- rhombohedral Al<sub>2</sub>O<sub>3</sub> in R-3c, no. 167, cleavage along a (01-12) plane decorated with H interstitials, corundum-type structure, 4.1 H per nm² or 1 per primitive cell of the plane, neutral cell, cut between atomic planes 1.35 Å apart, with O outermost on both sides, with H on the relaxed surface after cleaving: r²SCAN q<sub>Bader</sub>(H) 0.57 e, nearest H–O separation 0.990 Å, height of hydrogen relative to the outermost substrate atom 0.66 Å, local magnetic moment on H 0.01 Bohr magnetons
- beta-Ga<sub>2</sub>O<sub>3</sub>, complex of Ca at the Ga position and Ti at the Ga position, charge 0, on the Ga site with 6 O at 1.94 to 2.07 Å, atom: Ti with 6 O at 1.81 to 2.11 Å, part of the defect: r²SCAN ground-state Bader charge of Ti 2.33 e
- an O vacancy near the interface of orthorhombic HfO2(100) on amorphous SiO2, 1.8 Å into the orthorhombic HfO2 from interface 1, at a site bonded to 3 Hf: TASK (remark: one site in one model; the same calculation in HSE06 missed its lab check) spacing of the (q/q−1) and (q+1/q) charge transition levels, U_eff = ε(q/q−1) − ε(q+1/q), at q = 0 1.03 eV, spacing of the (q/q−1) and (q+1/q) charge transition levels, U_eff = ε(q/q−1) − ε(q+1/q), at q = -1 -0.34 eV
- cubic Y2O3 in Ia-3, Hf on Y's site next to interstitial O, charge 0, spin 1/2, on the Y site with 6 O at a mean 2.28 Å, about C1 symmetry, nucleus: Hf with 7 O at 2.11 to 2.23 Å, part of the defect, 2.11 Å from the atom with the most spin: HSE06 (remark: this charge is never the stable one; the isotropic part lacks core polarization) smallest-magnitude principal value of the ¹⁷⁷Hf hyperfine tensor -24.7 MHz, principal component of A(¹⁷⁷Hf) with the second-largest magnitude -25.3 MHz, ¹⁷⁷Hf A-tensor eigenvalue of largest magnitude -27.5 MHz
- a single Pt adatom on Cu(100) under 3% of biaxial compression: r²SCAN+rVV10 d<sub>min</sub>(adatom–Cu) at the saddle point of the lowest-energy hopping path 2.34 Å, adatom height at the transition state of the easiest hop, relative to the clean surface's outermost atom 1.82 Å, Bader partial charge at the lowest-barrier hop's transition state -0.50 e, abs(m<sub>s</sub>) of the adatom from Hirshfeld partitioning, saddle point of the lowest-barrier hop 0.00 Bohr magnetons
- gas-phase dissociative ionization e⁻ + HfF(NMe2)3 → HfF(NMe2)2 + NMe2⁺ (rearranged) + 2 e⁻: B2GP-PLYP-D3(BJ)//ωB97X-D3(BJ) (remark: not checked against measurements) 0 K thermochemical threshold energy 9.90 eV
- amorphous SiO<sub>2</sub> on an amorphous InGaZnO<sub>4</sub> substrate (structural model 2), Zn atom (bonded to 4 O at 1.93 to 2.12 Å; 1.9 Å from the defect's centre; 2.1 Å into the amorphous InGaZnO4 from the interface) at N on O's site with added H (charge +5; spin moment 1 μB; 0.9 Å into the amorphous InGaZnO4 from the interface) in a stack: HSE06 ΔSCF (remark: atoms' shifts narrowly missed their lab check; one small model of the interface; the mean of any spin-split line; includes a wider rearrangement of the stack; an unsure alignment; atoms move off their sites) XPS binding-energy shift of Zn 2p from the same atom's defect-free value 1.58 eV
- As vacancy near the interface of pseudomorphic In<sub>0.5</sub>Al<sub>0.5</sub>As on In<sub>0.5</sub>Ga<sub>0.5</sub>As(001), in the In<sub>0.5</sub>Ga<sub>0.5</sub>As, 6.6 Å away from interface 1, site bonded to 2 gallium and 2 indium atoms: HSE06 (remark: one site in one model; this method missed its lab check) spacing of the (q/q−1) and (q+1/q) charge transition levels, U_eff = ε(q/q−1) − ε(q+1/q), at q = +2 -0.58 eV, spacing of the (q/q−1) and (q+1/q) charge transition levels, U_eff = ε(q/q−1) − ε(q+1/q), at q = +1 1.35 eV
- amorphous InZnO_x (In/Zn = 2/1), O atom (bonded to 4 In at 2.14 to 2.34 Å), pristine structure from quench run 5: r²SCAN with semicore states (remark: such values missed their lab check; a learned potential made the glass) C_Q(¹⁷O) 2.50 MHz
- (10-10) face of GaN with no preadsorbed species, etch step CCl4(g) → CCl3 (on 2 Ga) + Cl (on 1 Ga), where the CCl3 is held only through its Cl, with no bond from its C to the surface (CCl4 breaking its C-Cl bond), 0.99 nm² surface cell: HSE06-D3(BJ)//r²SCAN+rVV10 (remark: a structure isn't fully relaxed) calculated HOMO–LUMO gap of the thin slab at the transition state, including surface states 0.70 eV
- chlorinated rutile TiO<sub>2</sub>(110) (2.6 terminal Cl/nm², 2.6 bridging Cl/nm²), etch step *TiCl + *O + HF(g) + H2O(g) → *TiCl-F + *O-H + H2O(g) (HF splitting its H-F bond over TiCl and O, with H2O as the proton's relay), 1.15 nm² surface cell: ωB97M-V//r²SCAN+rVV10 (remark: not checked against measurements; includes the strain of a crowded layer; sensitive to the slab's thickness) coadsorption energy of the two molecules before reaction (negative = bound) -2.08 eV
- amorphous In-Ga-Zn-O (In:Ga:Zn = 3:1:1), In atom (bonded to 5 O; 2.79 Å from the defect) at an O vacancy with one H 2.7 Å away (charge -1; as H on metal; the missing O was bonded to 4 In; the metals nearest to the vacant site are In at 1.9 Å, In at 2.3 Å, In at 2.6 Å, In at 2.7 Å and In at 2.8 Å): r²SCAN (remark: such values missed their lab check, which had only other elements; a learned potential made the glass; it may ionize in a larger cell; metals trap two of the electrons, and in HSE06 such forms are almost never as stable as charge +1) C_Q(¹¹⁵In) -223 MHz, asymmetry parameter η of the electric field gradient tensor 0.67
- bare TiN(100) modified by 3:1 Cl-for-N replacement (2.8/nm²), recoil ejection of TiCl2 from the surface, E<sub>kick</sub> = 11.29 eV away from the surface along its normal, on TiCl<sub>2</sub> as a whole incl. bridging ligands, single run, 3 Ti-N and 5 Cl-Ti anchoring bonds, Ti 2.69 Å below the topmost atom, 0.71 nm² cell, 0 K: r²SCAN molecular dynamics displacement of the most displaced slab atom as the departing TiCl<sub>2</sub> clears the surface 0.83 Å
- a free-standing (001) film of 6 cation layers cut from polar orthorhombic (Pca21) HfO2, polar axis c, with 2 H2O taken up on each face per 26 Å² cell, faces named by its polarization as cut: LDA on r²SCAN+rVV10 geometries (remark: not checked against measurements; the film left that phase as it relaxed, and what it became depends on the search; sensitive to the arrangement of H) vacuum level of the positively polarized surface relative to the negatively polarized surface -0.45 eV
- HfZrO<sub>4</sub> in Pc, no. 7, complex of N at the O position and Si at the Hf position, ferroelectric orthorhombic phase with alternating (001) planes of Hf and Zr, q = +3, at the O site neighboring 2 Hf at 2.04–2.13 Å and 1 Zr at 2.17 Å: r²SCAN Bader charge of one O atom 1.9 Å from the defect center -0.90 e, Bader charge of one O atom 2.0 Å from the defect center -0.90 e, Bader charge of one O atom 2.2 Å from the defect center -1.47 e, Bader charge of one O atom 2.4 Å from the defect center -1.47 e, Bader charge of one O atom 2.5 Å from the defect center -1.48 e, Bader charge of one O atom 2.8 Å from the defect center -1.45 e
- reaction of H<sub>3</sub>PO<sub>4</sub> with GaF<sub>2</sub>(H<sub>2</sub>O)–OGa(OH)<sub>2</sub>(H<sub>2</sub>O) (model compound for Ga<sub>2</sub>O<sub>3</sub>) that cleaves the Ga–O linkage in aqueous solution, 3 added explicit waters, c(etchant) = 1 mol/L, via initial addition of the new group to the metal: ωB97M-V/C-PCM//B3LYP-D4 (remark: this method missed its lab check; includes the metal's uptake of water; the metal may hold too few waters; forms with a further bridge, which can be much lower, were left out) G(reactant complex) − G(separated reactants) at 25 °C -40.8 kJ mol⁻¹, Gibbs free energy of the first transition state (Ga-O bond formation) relative to the separated reactants at 25 °C -25.5 kJ mol⁻¹, Gibbs free energy of the intermediate (bond intact, new non-water ligand on the metal) relative to the separated reactants at 25 °C -68.7 kJ mol⁻¹, relative free energy of TS2 at 25 °C (Ga-O cleavage, separated reactants taken as zero) -35.9 kJ mol⁻¹, free energy of the product complex with respect to the isolated reactants at 25 °C -67.4 kJ mol⁻¹